Calculated properties

Within HSE06, Ba on Hf's site next to Ta on Hf's site in monoclinic HfO2 (space group P21/c) (net spin 1 μB at charge +2 and 0 μB at charge +1) (remark: from an extrapolated curve; such barriers missed their lab check, and real ones can be far lower) is found to have a classical e⁻ capture barrier (CCD curve crossing, q_initial = +2) of 1.78 eV.
Within HISS, a C self-interstitial adjacent to a C self-interstitial in 4H-SiC (net spin 1 μB at charge +1 and 0 μB at charge 0) (remark: from an extrapolated curve; such barriers missed their lab check, and real ones can be far lower) is found to have a ΔEb for hole capture, q = 0 (classical, from potential energy curves along the configuration coordinate) of 0.07 eV.
Substitutional Pt adjacent to substitutional Sn in Si (net spin 0 μB at charge +2 and 1 μB at charge +1) was studied in r2SCAN (remark: one charge would lose its carrier to a band; from an extrapolated curve; such barriers missed their lab check, and real ones can be far lower), where its classical e⁻ capture barrier (CCD curve crossing, q_initial = +2) equals 1.54 eV and its Marcus electron-capture barrier, q = +2 equals 1.38 eV.
An O self-interstitial in hafnium zirconium oxide (HfZrO₄) (space group No. 7) (net spin 1 μB at charge -1 and 0 μB at charge -2) was studied in DD-r2SCAN (remark: one charge is never the lowest (negative U); the host also self-traps holes; from an extrapolated curve; such barriers missed their lab check, and real ones can be far lower), where its ΔEb for hole capture, q = -2 (classical, from potential energy curves along the configuration coordinate) equals 0.09 eV.
Within r2SCAN, C on N's site next to a vacancy of N in β-Si3N4 (space group P63/m) (on the N site with 3 Si neighbours at a mean 1.73 Å and the N site with 3 Si neighbours at a mean 1.74 Å, net spin 1 μB at charge +1 and 0 μB at charge 0, in a metastable form at charge +1) (remark: one charge is never the lowest (negative U); from an extrapolated curve; such barriers missed their lab check, and real ones can be far lower) is found to have a ΔEb for hole capture, q = 0 (classical, from potential energy curves along the configuration coordinate) of 0.04 eV and a Marcus-theory energy barrier to hole capture, initial charge 0 of 0.04 eV.